## FeCo2Sn (#123), ε_biax = +1.6% in the (001) plane, all other strains zero
PBEsol+SOC results
density of states within about 0.2 eV of the Fermi level: 0.862 states/eV per atom
largest spin moment on one atom: 2.848 μB
largest orbital moment on one atom, in size: 0.078 μB

## PtCo3Al4 (#123)
PBEsol results
density of states within about 0.2 eV of the Fermi level: 0.340 states/eV per atom
shear modulus (Hill average): 108.4 GPa
Young's modulus (Hill average): 274.7 GPa
elastic constant C11: 358.8 GPa
elastic constant C12: 88.63 GPa
elastic constant C13: 152.9 GPa